First-principles data

| crystal | symmetry | case | theory | work function [eV] |
|---|---|---|---|---|
| HfTiAs2(10-11) surface | P6_3mc | terminated by Ti over As | r²SCAN | 3.3 |